DFT results

Compound	Space group	Theory	Remark	Polycrystalline shear modulus in the Voigt-Reuss-Hill approximation [GPa]	E_VRH [GPa]	Stiffness matrix element C11 [GPa]	Stiffness matrix element C12 [GPa]	Stiffness matrix element C13 [GPa]	Stiffness matrix element C33 [GPa]
Cs4AsF	R-3m, #166	SevenNet-0 (machine-learned potential)	doubtful: it relaxed to a cell whose proportions differ from the given one's by over 8%	12.38	31.79	29.40	14.44	22.70	66.40